Computed values

## Sr2OTe (P4/nmm), at 6 GPa
GW (G₀W₀@PBEsol) results
calculated E_gap: 2.85 eV

## InCu₄Au (No. 65)
HSEsol results
calculated E_gap: 0.00 eV

## Ga₄Co₂Fe (No. 139), +2.4% biaxial strain in the (001) plane, other dimensions held
r²SCAN results
remark: doubtful
calculated E_gap: 0.00 eV

## BaSrRhH5 (Imm2), -2.4% uniaxial strain along [100]
GGA-PBEsol results
calculated E_gap: 0.47 eV

## FeMoSrP₂ (No. 119)
GGA-PBEsol results
calculated E_gap: 0.00 eV

## ZrP₂O₆H₂ (No. 164), +1.6% biaxial strain in the (0001) plane
HSE06+D3 results
calculated E_gap: 5.91 eV

## C5H13O3P (P21/c), at 2 GPa
r2SCAN+D3(BJ) results
calculated E_gap: 5.96 eV

## α-tetrathiafulvalene (C₆H₄S₄) (No. 14), at 1 GPa
DFT-LDA results
calculated E_gap: 1.04 eV